{"compound": "gaseous AsHMe2", "system": "name: dimethylarsine", "method": "ωB97X-D3(BJ)", "ZPE correction [eV]": 2.251}
{"compound": "bare (-111) surface of monoclinic HfO2", "system": "Ga atom (bonded to 3 C, and to O of the surface) of intact adsorbed GaEt3, surface concentration Γ = 0.76 nm⁻²", "method": "HSE06 ΔSCF on r2SCAN+rVV10 geometries", "remark": "not checked against measurements", "core-level Ga 2p3/2 binding-energy shift (relative to Ga bonded to 3 C in gaseous GaEt3) [eV]": -1.69}
{"compound": "Al2O3 (amorphous, 7.2 surface OH per nm²)", "system": "Zn atom (in C2H5Zn; bonded to C, and to 3 O of the surface) of reacted ZnEt2 (split into C2H5Zn (on O) and C2H5 (on Al)), surface concentration Γ = 0.45 nm⁻²", "method": "r2SCAN on r2SCAN+rVV10 geometries", "remark": "one small patch, and a learned potential made the glass; the surface is metastable, as it has a lower form; other products may be lower", "Bader charge on Zn in the ground state [e]": 1.08, "Q_Bader of Zn (final state, incl. core-hole charge) [e]": 1.66, "screening electrons gained by the adsorbate with the core hole (Bader count, which overstates charge transfer)": 0.22}
{"compound": "homogeneous gas reaction in which Ir(CH2CHCH2)(CO)3 and AlH3 swap ligands to yield IrH(CO)3 and AlH2(CH2CHCH2)", "method": "transition-state theory with Eckart tunneling on ωB97M-V//ωB97X-D3(BJ)", "remark": "not checked against measurements", "log₁₀ reaction probability per collision (100 °C, high-pressure limit)": -5.3, "log₁₀ reaction probability per collision (200 °C, high-pressure limit)": -5.0, "log₁₀ reaction probability per collision (300 °C, high-pressure limit)": -4.8, "log₁₀ reaction probability per collision (400 °C, high-pressure limit)": -4.6}
{"compound": "Ru(0001)-(2×2) with 0.25 ML of O in hcp sites", "system": "Br atom (in Br2Si; bonded to Si, and to Ru of the surface) of reacted SiBr4 (split into Br2Si (on O and Ru) and 2 × Br (on Ru)), surface concentration Γ = 0.99 nm⁻²", "method": "r2SCAN+rVV10", "remark": "other products may be lower", "Br-Si bond distance [Å]": 2.39, "distance from adsorbate Br to the bonded surface Ru atom [Å]": 2.58, "height relative to the topmost heavy atom of the surface before adsorption [Å]": 1.4}
{"compound": "(101) surface of α-cristobalite SiO2 with 4.9 Q³ silanols/nm²", "system": "band of the antisymmetric C-H stretch of CH3 bonded to N (the lower in wavenumber of 2 such; 2 modes per cell) at the reacting site after the step O-H* + SiMe2(NMe2)2 → O-SiMe(NMe2)2* + CH4, 1.6 nm² per periodic cell", "method": "rev-vdW-DF2", "remark": "the product may have lower forms", "⟨d⟩ of the stretching bonds [Å]": 1.108}
{"compound": "Si", "system": "substitutional germanium dopant, zero net charge", "method": "PBEsol (partly with r2SCAN force constants) + T-matrix", "remark": "not checked against measurements", "phonon-scattering resonance frequency f_res [THz]": 3.0}
{"compound": "isolated neutral As–Sr atom pair", "system": "lowest-energy spin-unrestricted solution found", "method": "scalar-relativistic Hartree-Fock", "remark": "unlike r2SCAN's", "net unpaired electron count at an internuclear distance of 0.4 Å": 3, "net unpaired electron count at an internuclear distance of 0.7 Å": 3, "net unpaired electron count at an internuclear distance of 2.4 Å": 3}